crystal, system, theory, remark, r(Cl–Si) within the adsorbate [Å], silicon–silicon bond length in the adsorbate [Å]
Si2Cl6 adsorbed on Si-terminated C54-TiSi2(111) precovered with 8.8 Br per nm², 1.36 nm² cell, rev-vdW-DF2, the surface itself rearranges; the layer rearranges into a lower form than its reference; the search may have missed a lower arrangement of the layer; may include a further rebuilding of the surface; the layer is metastable, 2.05, 2.37